| Compound | Space group | Case | Functional | Remark | Result |
|---|---|---|---|---|---|
| Ba2Mg4Sn3Sb | P-4m2 | - | BEEF-vdW | - | near-Fermi-level density of states (DOS, window half-width ≈ 0.4 eV) 0.238 states/eV per atom |
| zinc tungstate | P21/c | - | HISS | - | calculated smallest direct gap 2.594 eV |
| Hg3Zn5FeSe9 | Cm | close pair | DFT-HSE06 | - | calculated highest occupied to lowest unoccupied eigenvalue gap 0.809 eV; net μ_spin per cell 8 Bohr magnetons; maximum local spin moment 3.591 Bohr magnetons |
| TiIr5 | Cmmm | (010) surface, 11.6 Å film | DFT-r2SCAN | - | near-Fermi-level density of states (DOS, window half-width ≈ 0.2 eV) 0.947 states/eV per atom |
| BaCoGa4 | Pmma | neutral missing gallium atom (v_Ga) (7-fold site), 24-atom cell | DFT-r2SCAN | - | mean outward displacement of first-shell atoms from the defect site -0.041 Å; greatest distance moved by any host atom 0.219 Å |
| TiMo3S2Se6 | P3m1 | - | MS-PBEl | - | near-Fermi-level density of states (DOS, window half-width ≈ 0.4 eV) 0.120 states/eV per atom |
| MAX-phase Ta2GaC | - | arsenic on the gallium site (As_Ga), 1 in 8 | DFT (LDA) | - | near-Fermi-level density of states (DOS, window half-width ≈ 0.4 eV) 0.394 states/eV per atom |
| ThCd2 | P6/mmm | - | M06-SX | - | near-Fermi-level density of states (DOS, window half-width ≈ 0.4 eV) 0.548 states/eV per atom |
| Hf2IrSi2 | P4/mbm | - | PET-MAD-S 1.6 (machine-learned potential) | without LO-TO splitting | highest phonon wavenumber at q = 0 (without LO–TO splitting) 439 cm⁻¹ |
| Sc4GaAl2N7 | Cm | - | DFT-PBEsol | - | calculated widest DOS gap near the Fermi level EF 0.691 eV; calculated highest occupied to lowest unoccupied eigenvalue gap 0.691 eV |
| chalcopyrite-type CuPN2 | - | - | DFT-HSE06 | - | calculated widest DOS gap near the Fermi level EF 3.289 eV; calculated highest occupied to lowest unoccupied eigenvalue gap 3.289 eV |
| Sr2PtPd3 | R-3m | neutral Pt vacancy, 24-atom cell, from the pure elements | r2SCAN+D3(BJ)-ATM | - | formation energy E_f 2.5 eV |